Task: estimate the r²SCAN+SOC result for Al<sub>4</sub>C<sub>5</sub>Ta<sub>2</sub> (C2/m).
Answer: near-Fermi-level density of states (DOS, window half-width ≈ 0.4 eV) 0.136 states/eV per atom

Q: What does r²SCAN+D3(BJ) give for neutral In<sub>Sc</sub> (10-fold site) in In<sub>2</sub>OSc<sub>4</sub> (I4/mmm) (35 atoms per supercell)?
A: The near-Fermi-level density of states (DOS, window half-width ≈ 0.4 eV) is 0.451 states/eV per atom.

Task: estimate the MS0 result for MoNb<sub>8</sub>W<sub>2</sub> (C2/m).
Answer: near-Fermi-level density of states (DOS, window half-width ≈ 0.4 eV) 0.976 states/eV per atom

Q: What does r²SCAN give for neutral V<sub>Ge</sub> (3-fold site) in Ge<sub>4</sub>Pt<sub>4</sub>Y<sub>3</sub> (C2/m) (33 atoms per supercell)?
A: The near-Fermi-level density of states (DOS, window half-width ≈ 0.4 eV) is 0.364 states/eV per atom.